{"formula": "ordered Ta0.5Nb0.5Re", "sg": "#225", "case": "(1 1 0) surface", "xc": "DFT (PBEsol)", "electron work function [eV]": 4.76}
{"formula": "V3Te2", "sg": "#139", "case": "(0 0 1) surface", "xc": "r²SCAN+rVV10", "electron work function [eV]": 4.04}
{"formula": "Mg5Ag9", "sg": "#51", "case": "(0 1 1) surface", "xc": "r2SCAN meta-GGA", "electron work function [eV]": 3.95}
{"formula": "Mg3Pt17Ga4", "sg": "#47", "case": "(3 2 1) surface", "xc": "r2SCAN meta-GGA", "electron work function [eV]": 4.94}
{"formula": "MgGe2Te2", "sg": "#164", "case": "(10-12) surface", "xc": "r²SCAN+rVV10", "electron work function [eV]": 4.73}
{"formula": "BaGa", "sg": "#63", "case": "(0 1 0) surface", "xc": "r²SCAN+rVV10", "electron work function [eV]": 2.25}
{"formula": "Nb2Sb3S4", "sg": "#2", "case": "(0 0 1) surface", "xc": "r²SCAN+D4", "electron work function [eV]": 6.15}
{"formula": "Li3Sr2Bi", "sg": "#166", "case": "(02-21) surface", "xc": "r²SCAN+rVV10", "electron work function [eV]": 2.91}